crystal; symmetry; theory; remark; result
Cl8 Li2 Mo1 Pb1; P-1, triclinic; r2SCAN+U+rVV10 shifted to the HSE06 gap; -; "calculated absorption onset energy minus bandgap 0.17 eV; E_onset (direct absorption, α = 10/μm) 3.69 eV; α_direct at λ = 589 nm 2.5 per μm; theoretical maximum power conversion efficiency of a 0.5 μm thick solar cell from direct absorption 23.7 %"
Cu2 Fe1 O6 Sb1; P1, triclinic; r2SCAN+U; -; "magnitude of ms(Cu) with SOC 0.69 μB; magnitude of ms(Fe) with SOC 3.95 μB"
As1 Ba1 Ga1 O1; P63mc, hexagonal; r²SCAN; -; "n(As 4s) per atom summed over filled states 1.6; occupied As 4s band center relative to the valence band maximum -9.90 eV; n(As 4p) per atom summed over filled states 4.0; occupied As 4p band center relative to the valence band maximum -1.67 eV; n(O 2p) per atom summed over filled states 5.1; occupied O 2p band center relative to the valence band maximum -2.84 eV"
PtF4; Cmce; HSE; -; calculated energy gap 1.94 eV
Ac1 Mn1 O4; I41/amd, tetragonal; r2SCAN+U; -; "E_above_hull 78 meV/atom; volumetric mass density 5.98 g/cm³; heat of formation with spin-orbit effects included -2.520 eV atom⁻¹"
InSn2Te3; Immm; r2SCAN+rVV10; -; "L* (CIELAB colour) 86; color coordinate a* -1; colour coordinate b* 4; chroma (C*ab) 4"
Ba1 Sb2 Se4; Cmcm, orthorhombic; r2SCAN+rVV10 shifted to the HSE06 gap; -; "refractive index n (λ → ∞) 4.17; electronic contribution to the dielectric constant 17.4; index of refraction at 589 nm 4.58; Δn (long-wavelength limit) 0.619; birefringence (λ = 589 nm) 0.945; E_onset (direct absorption, α = 1/μm) 0.65 eV"
Al2 Ga3 Zn1; P-1, triclinic; r²SCAN; -; "volume-specific absorption cross-section σ_abs/V of a small sphere in H₂O (400–700 nm) 3.3 μm²/μm³; volume-specific absorption cross-section σ_abs/V of a small sphere in H₂O (700–1350 nm) 1.0 μm²/μm³"
Cl6 Pu2 Tl1; P-31m, trigonal; r2SCAN+rVV10; -; mean atomic volume 32.9 Å³ per atom
F5 Hf1 In1; Immm, orthorhombic; r2SCAN+rVV10; -; "electron effective mass along b 0.45 mₑ; electron effective mass along a 0.66 mₑ; electron effective mass along c 0.82 mₑ"
Al3 Ho1; R-3m, rhombohedral; r²SCAN; -; "plasma energy 3.90 eV; root-mean-square Fermi velocity 6.48 ×10⁵ m/s; resistivity–mean free path product (ρλ) 22.5 ×10⁻¹⁶ Ω m²; ωp,min 3.86 eV; largest principal plasma frequency 3.99 eV; product of bulk resistivity and mean free path (ρ0λ) along the optimal axis 21.6 ×10⁻¹⁶ Ω m²"
Ga1 Ni4 Ti1; C2/m, monoclinic; r²SCAN; -; formation energy from the elements -0.36 eV atom⁻¹
Ge3 Ni1 Rh1 Sc1; I4/mmm, tetragonal; r²SCAN; -; "interband contribution to ε2 at 3 eV 15; interband contribution to ε2 at 5 eV 9.5"
Ag9 Al2 Sr3; Immm, orthorhombic; r²SCAN; -; "width of the photon-energy range with hyperbolic dispersion 0.00 eV; absorptive part ε2 of the interband dielectric function averaged from 800 to 2500 nm 48"
Al5 Ir6 Mg1; Immm, orthorhombic; r²SCAN; -; formation energy from the elements -0.99 eV atom⁻¹
Ca5 Pd2 Sb1; I4/mcm, tetragonal; r²SCAN; metallic, and in good metals electrons carry most of the heat; "K/G 2.05; longitudinal wave speed cL 4.07 km/s; S-wave velocity VS 2.21 km/s; Debye velocity 2.47 km/s; Debye temp. 242 K; lower limit of lattice thermal conductivity 0.51 W/(m·K)"